r²SCAN+D3(BJ)+SOC gives a neutral vacancy on the C sublattice in C$_{3}$Nb$_{5}$Ti [R3] (36-atom supercell) a density of states within about 0.4 eV of the Fermi level of 0.547 states/eV per atom.

MACE-MPA-0 (machine-learned potential) gives BaLaAu4 [P6/mmm] a volume of 27 Å³ per atom.

DFT-LDA gives Zn substituting for Pt in MnPtNi2 [I-4m2] (1 in 8) a density of states within about 0.4 eV of the Fermi level of 1.192 states/eV per atom, a net spin moment of the cell of 0.012 μB and a largest spin moment on one atom of 3.032 μB.

r²SCAN predicts that a (001)-oriented surface of Cu$_{2}$ScSi [Cmcm] (film thickness 6.3 Å) has a density of states within about 0.2 eV of the Fermi level of 0.552 states/eV per atom.